breaking of the silicon–silicon bond in SiHF<sub>2</sub>-SiH<sub>3</sub> (a molecular model of silicon) by the F⁻ anion with the NH<sub>4</sub>⁺ cation in water, associative reaction path, 1 M etchant as a preformed complex, 3 added explicit waters | ωB97M-V/SMD//B3LYP-D4 (remark: this method missed its lab check) | activation free energy at 25 °C (largest rise from the reactants or any earlier minimum, on or off the pathway): 71.5 kJ/mol | log10 k (Eyring, per bond, k in s⁻¹, 25 °C, 1 M preassociated etchant): 0.3
bare Ni(111) substrate, ordered monolayer of the thiol C10H5F17S (R-SH → RS* + ½ H2, R = 1H,1H,2H,2H-perfluorodecyl), coverage 2.4 molecules nm⁻², 1 per surface cell | optB88-vdW on rev-vdW-DF2 geometries (remark: not checked against measurements) | SAM formation energy per molecule vs the unfunctionalized surface and gas-phase precursor (negative if exothermic): -2.78 eV
gaseous Co(NH2)(iPr-amd), name: amido(N,N'-diisopropylacetamidinato)cobalt | G0W0@ωB97X-D3(BJ)//ωB97X-D3(BJ) (remark: not checked against measurements) | negative of the energy of occupied level 19 relative to vacuum, counted from the highest, degenerate levels grouped: 12.5 eV | negative of the energy of occupied level 20 relative to vacuum, counted from the highest, degenerate levels grouped: 12.6 eV | negative of the energy of occupied level 21 relative to vacuum, counted from the highest, degenerate levels grouped: 12.7 eV | negative of the energy of occupied level 22 relative to vacuum, counted from the highest, degenerate levels grouped: 12.8 eV | negative of the energy of occupied level 23 relative to vacuum, counted from the highest, degenerate levels grouped: 12.8 eV | negative of the energy of occupied level 24 relative to vacuum, counted from the highest, degenerate levels grouped: 13.3 eV
CNH<sub>2</sub> adsorbed on the (100) facet of NiAl with Al as the terminating layer | rev-vdW-DF2 (remark: this method missed its lab check) | reaction energy to form it from the gases CH<sub>4</sub>, NH<sub>3</sub> and H<sub>2</sub>: 1.34 eV
a-SiOₓ (x = 1.75, Si<sub>40</sub>O<sub>70</sub> model), reaction Si-O + HCl → Si-Cl + H-O of one molecule with one Si-O bond, attack at the Si of one SiO4 unit, 1.62 Å bond taken as typical, leaving O shared by 2 Si with a bridging angle of 127° | rev-vdW-DF2 on r2SCAN+rVV10 geometries (remark: barely checked against measurements; the glass is a bond-switching model; probably about 0.2 eV too low, to judge by coupled cluster on molecules) | relative TS energy ΔE<sub>TS</sub> (w.r.t. the gas-phase reactant and guest-free glass): 1.62 eV | ΔE‡ relative to the molecule's lowest minimum beside the bond: 1.76 eV
In<sub>2</sub>O<sub>3</sub> (Ia-3) at a substitutional P doping level of 1.9×10²¹/cm³ (6.25% of In positions), periodic neutral impurity centers of point group 2, first coordination shell of 6 O, pristine r2SCAN lattice vectors, non-SOC calculation | TASK on r2SCAN geometries (remark: not checked against measurements; the host is distorted throughout the cell) | ε<sub>F</sub> − ε<sub>c</sub> for rigid undoped-host bands at matched electron concentration: 2.217 eV | electronic density of states at E<sub>F</sub> from the undoped band structure, rigidly filled with the same number of conduction electrons: 3.8e+21 per eV per cm³
atomic I adsorbed on Si-terminated NbSi2(10-12) precovered with 5.2 I per nm², 1.53 nm² cell | rev-vdW-DF2 (remark: this method missed its lab check on clean surfaces) | adsorption energy ΔE<sub>ads</sub> (exothermic negative): -2.54 eV | ΔE<sub>ads</sub> relative to the clean surface (positive = weaker adsorption): 0.27 eV
monoclinic ZrO2 [P21/c], Cl on O's site next to interstitial H, charge +1, spin 1/2, on the O site with 3 Zr at a mean 2.09 Å, about C1 symmetry, nucleus: H with 1 O at 0.97 Å and 1 Zr at 2.39 Å, part of the defect, 2.7 Å from the atom with the most spin | r2SCAN on HSE06 geometries (remark: this charge is never the stable one) | isotropic ¹H HFCC a<sub>iso</sub>: 2.38 MHz | axial component b of the ¹H hyperfine tensor (with A∥ = a + 2b): 2.58 MHz | ∫(ρ↑ − ρ↓) dV over the atom's Voronoi cell: 0.033 electrons
bare Co(0001), F atom (bonded to 3 Co of the surface) of adsorbed atomic F, coverage 1.19 per nm² | r2SCAN ΔSCF on r2SCAN+rVV10 geometries (remark: its lab check passed, but had no case like this) | F 1s core-level binding energy relative to E<sub>F</sub> (calibrated against one experimental peak): 683.77 eV
bare Cu(110), ordered monolayer of the carboxylic acid C19H38O2 (R-COOH → RCOO* + ½ H2, R = octadecyl), 4.46 molecules per nm², 2 per cell | r2SCAN+rVV10 on rev-vdW-DF2 geometries (remark: not checked against measurements) | φ (uncoated substrate): 4.55 eV
amorphous In-Ga-Zn-O (In:Ga:Zn = 2:1:2), O atom (bonded to 2 Ga and 1 Zn; 2.52 Å from the defect) at an O vacancy (charge +2; the missing O was bonded to 2 In and 1 Zn; nearest metals In at 2.2 Å, In at 2.3 Å, Zn at 2.5 Å, Zn at 2.9 Å and Ga at 3.5 Å) | LAK on r2SCAN geometries (remark: such values missed their lab check; a learned potential made the glass) | nuclear quadrupole coupling constant C_Q of ¹⁷O: 4.99 MHz
luzonite-type Ga<sub>3</sub>AlAs<sub>4</sub>, Cd<sub>Al</sub>, ordered phase of the alloy | DD-RSH-CAM (remark: this method missed its lab check) | highest thermodynamically stable charge state: 0.00 e | lowest stable net charge: -1 e
an extra Au atom in amorphous SiO2, charge +1, mean over cells | r²SCAN (remark: this method missed its lab check; a learned potential made the glass) | ΔE‡ for 10 Å migration from the lowest-energy site: 0.96 eV
aqueous-phase B–O bond breaking in the BF<sub>2</sub>-OSi(OH)<sub>3</sub> borosilicate-glass cluster model by HF and H<sub>3</sub>PO<sub>4</sub>, associative reaction path, 1 M etchant as a preformed complex, 3 added explicit waters | ωB97M-V/C-PCM//B3LYP-D4 (remark: this method missed its lab check; in ωB97M-V/SMD it lies below a neighboring minimum, so is no barrier from that side) | free energy of activation from the separated reactants to the first transition state at 25 °C (B–F bond formation with 2 hydrogen transfers): 15.1 kJ/mol | Gibbs energy ΔG of transition state 2 (transfer of hydrogen) relative to the infinitely separated reactants at 25 °C: -20.8 kJ/mol
amorphous Na2Si2O5, one H2O molecule | transition-state theory on rev-vdW-DF2 on r2SCAN+rVV10 geometries (remark: not checked against measurements; a learned potential made the glass; may hold only below about 10^-8 Pa; for the intact gas, which may also react with the glass; uncertain by an order of magnitude or more; a real film may be far more permeable; in some cells one of the path's saddles is unconfirmed, so the barrier may be too low, or a lower path may be missing) | common logarithm of the infinite-dilution permeability in mol m⁻¹ s⁻¹ Pa⁻¹ at T = 25 °C (median of 5 supercells): -23.7
Al(N(CH3)2)2I adsorbed on Al-terminated D023-ZrAl3(110) | rev-vdW-DF2 (remark: this method missed its lab check on binding energies; some starts fell apart, so it may be short-lived) | ΔG<sub>ads</sub> (harmonic approximation, 200 °C, 10 Pa): -1.48 eV | ΔG<sub>ads</sub> (harmonic approximation, 300 °C, 10 Pa): -1.15 eV | ΔG<sub>ads</sub> (harmonic approximation, 400 °C, 10 Pa): -0.83 eV